DFT results

We ran r2SCAN on MgIn$_{2}$GeN$_{4}$ (Pmn2$_{1}$) and found that its density ρ is 5.85 g/cm3, its energy above the lowest-energy combination of other phases is 13 meV atom⁻¹ and its cohesive energy (E$_{coh}$) is 4.10 eV/atom.
When beta-silver gallate is calculated with r2SCAN, the density ρ is 6.37 g/cm3, the energy above the lowest-energy combination of other phases is 93 meV atom⁻¹ and the cohesive energy (E$_{coh}$) is 4.15 eV/atom.
When KTbSe4 (P4/nbm) is calculated with r²SCAN+rVV10, the density ρ is 5.37 g/cm3 and the energy above the lowest-energy combination of other phases is -3 meV atom⁻¹.
We ran PBEsol on O'3-sodium nickelate (C2/m) and found that its density ρ is 4.82 g/cm3 and its energy above the lowest-energy combination of other phases is 13 meV atom⁻¹. In the lab, it shows a density of 4.72 g/cm³ (monoclinic low-temperature form).
When Nb$_{8}$Al$_{16}$C$_{20}$F (R3m) (NM calculation) is calculated with r2SCAN, the density ρ is 4.72 g/cm3, the cohesive energy (E$_{coh}$) is 6.17 eV/atom and the electronic DOS g(E$_{F}$) is 0.131 per eV per atom.
When HfVO4 (P2/c) is calculated with r²SCAN+U, the density ρ is 7.90 g/cm3 and the energy above the lowest-energy combination of other phases is 13 meV atom⁻¹.
When UCl4F (I4/m, tetragonal) is calculated with r²SCAN+rVV10, the density ρ is 4.04 g/cm3, the energy above the lowest-energy combination of other phases is 3 meV atom⁻¹ and the cohesive energy (E$_{coh}$) is 4.36 eV/atom.
When AlB2-type zirconium boride is calculated with r2SCAN, the density ρ is 6.07 g/cm3, the cohesive energy (E$_{coh}$) is 7.07 eV/atom and the electronic DOS g(E$_{F}$) is 0.092 per eV per atom. In experiments on it, the density is 6.09 g/cm³ (hexagonal, from X-rays) and the cohesive energy is 484.15 kcal/mol (derived from the formation enthalpy).